Computed values

a-Al$_2$O$_3$/a-InGa$_3$Zn$_2$O$_8$ interface with a nearby oxygen vacancy (a-Al$_2$O$_3$ side of interface 1, d = 0.7 Å) was studied in HISS (remark: one site in one model; one charge is only metastable; a lower structure may be missing; the same calculation in HSE06 missed its lab check), where its +2/+1 trap level above the valence band edge of amorphous InGa$_3$Zn$_2$O$_8$ equals 5.34 eV and its +2/0 trap level above the valence band edge of amorphous InGa$_3$Zn$_2$O$_8$ equals 4.71 eV.
a Ga vacancy near the amorphous HfO$_2$/amorphous InGa$_3$Zn$_2$O$_8$ interface (a-InGa$_3$Zn$_2$O$_8$ side of interface 1, d = 3.0 Å) was studied in HISS (remark: one site in one model; a metastable level in HSE06; the defect moves or rebonds away from this site; includes a wider rearrangement of the stack; the same calculation in HSE06 missed its lab check), where its +2/+1 trap level above the valence band edge of amorphous InGa$_3$Zn$_2$O$_8$ equals 1.66 eV and its +1/0 trap level above the valence band edge of amorphous InGa$_3$Zn$_2$O$_8$ equals 1.49 eV.